r²SCAN predicts that YRu₂OsB₂ (space group Cmmm) has a net moment of 0.00 μB per atom. r2SCAN+rVV10 predicts that magnesium dichromate (MgCr₂O₇) (space group R3̄) has an energy of formation of -2.05 eV per atom. r²SCAN predicts that Sr2AlNbO6 (space group Fm-3m) has an electronic permittivity by r2SCAN of 4.24. PBEsol, quasi-harmonic to first order gives Zr₃B₄ (space group Immm) a mean linear thermal expansion at 300 K by PBEsol of 5.7 10⁻⁶/K, a mean linear thermal expansion from 300 to 1000 K by PBEsol of 7.1 10⁻⁶/K, a mean Grüneisen parameter at 300 K by PBEsol of 1.32 and a thermal pressure coefficient at 300 K by PBEsol of 3.39 MPa/K. r²SCAN gives silver hexacyanoiridate (Ag₃Ir(CN)₆) (space group P1) (non-spin-polarized) a volume of 20.9 Å³ per atom. r2SCAN+rVV10 predicts that LiAgTa₂O₆ (space group R3) has an energy of formation of -2.60 eV per atom. PBEsol with the coupling to phonons gives Ac₂Cu₂I (space group P6̄m2) a Sommerfeld coefficient γ of 9.63 mJ/(mol K²). r²SCAN predicts that BaNi₂Ge (space group P6₃/mmc) has a resistivity at 300 K of 20.7 μΩ cm. r2SCAN+rVV10 gives Li2CdGeTe4 (space group I-42m) a density of 4.82 g/cm³, an energy above competing phases of 15 meV/atom and a cohesive energy of 2.91 eV/atom. PBEsol, from the optical spectrum predicts that Tc₅SiB₂ (space group I4/mcm) (wavelength: 633, thickness: 10) has a plasma energy of the free electrons of 3.27 eV. the learned potential PET-MAD, at its own relaxed structure and not DFT's gives Ca₄Ga₂N₃H (space group P4mm) a volume in a learned potential, at its own relaxed structure of 15.62 Å³ per atom, a formation energy in a learned potential, at its own relaxed structures of -0.816 eV per atom and an energy above rivals in a learned potential, at its own relaxed structures of 66 meV per atom. the Bethe-Salpeter equation (on r2SCAN's bands) gives lithium hydroxide (LiOH) (space group P4/nmm) a total oscillator strength of the first bright exciton of 4.70 per nm³, a height of the lowest singlet exciton above the lowest triplet of 271.7 meV, a binding energy of the lowest singlet exciton by the Bethe-Salpeter equation of 1.537 eV and a height of the first bright exciton above the lowest singlet of 0.000 meV. r²SCAN predicts that MnP-type palladium monosilicide has a width of the hyperbolic range of photon energy of 0.00 eV, a chroma C* of 2, a lightness L* of 75, a redness a* of 0.00, a yellowness b* of -2 and a least plasma energy over polarisations of 4.94 eV. r2SCAN, of the electrons alone, at long wavelengths predicts that rhodium vanadate (RhVO₄) (space group I4₁md) has a birefringence of 0.204 and a refractive index of 3.971. G0W0 from r2SCAN predicts that BaCdAsH (space group P3m1) (start: r²SCAN) has a least direct gap by G0W0 from r2SCAN of 1.77 eV and an excess of the least direct gap over the band gap by G0W0 from r2SCAN of 0.00 eV. r²SCAN predicts that ZrTaCN (space group R3m) has a density of 10.45 g/cm³, an energy above competing phases of 224 meV/atom, a cohesive energy of 7.60 eV/atom and a states at Fermi level of 0.01 per eV per atom. r²SCAN gives In₂(CN₂)₃ (space group C2/m) a volume of 14.0 Å³ per atom. r2SCAN+rVV10 predicts that CeCl₂F₆ (space group C2) has a volume of 15.9 Å³ per atom. r²SCAN predicts that tetragonal lanthanum vanadate has a static permittivity of 12.0. r²SCAN gives ordered Sr₀.₅Ca₀.₅S₂ (space group I422) a mean electron mass of 0.62 electron masses. r2SCAN+rVV10 predicts that BaHf₂SnO₆ (space group R3m) has a volume of 14.4 Å³ per atom. PBEsol, for the best-conducting or the mean polarisation gives K4HgC16 (space group P-3m1) (wavelength: 633, thickness: 10) an energy of the lowest plasmon for the best-conducting or the mean polarisation of 2.37 eV. r²SCAN predicts that Dy3BiGe3S12 (space group P1) (remark: 4f moments left out) has a net moment of 0.00 μB per atom. HSE predicts that K2PdS2 (space group Immm) has a theoretical least direct gap of 2.81 eV, a density of 3.39 g/cm³ and an energy above competing phases of -59 meV/atom.